DFT results

Formula & Symmetry & Functional & Remark & Enthalpy of formation [eV/atom] & experimental value \\
\hline
Ag6InGe & Fmmm & WC & doubtful: it includes the strain energy of another functional's geometry & 0.02 & - \\
CuAlSe2 & R3m & SevenNet-0 (machine-learned potential) & - & -0.58 & - \\
Ga$_{2}$NiIr$_{2}$Zr$_{3}$Mg & Amm2 & SOGGA & - & -0.69 & - \\
Na2UO4 & Cmmm & HSE06 hybrid DFT & - & -2.72 & Na2UO4 (α, Pbam): formation enthalpy -1897.7 kJ/mol (298 K, recommended average of five determinations, solution calorimetry) \\
Ag3Te6BrCl2 & P1 & HSE06 hybrid DFT & - & -0.17 & - \\
Ce2FeGe4 & Amm2 & PET-OMat-S (machine-learned potential) & - & -0.59 & - \\
HfTa$_{2}$S$_{2}$Se$_{4}$ & P3m1 & r2SCAN+D3(BJ) & - & -1.16 & - \\
BaInAlO4 & I4mm & HSE06 hybrid DFT & - & -2.32 & - \\
In2Ga2SnO8 & C2/m & DFT (PBEsol) & - & -1.71 & - \\
NaLiZnS2 & P3m1 & DFT-LDA & doubtful: it includes the strain energy of another functional's geometry & -1.16 & - \\
Zn$_{3}$Be$_{2}$Mg$_{2}$S$_{7}$ & Cm & DFT (PBEsol) & - & -1.03 & - \\
SnCdCu$_{2}$Te$_{4}$ & Aem2 & HSE06 hybrid DFT & - & -0.28 & - \\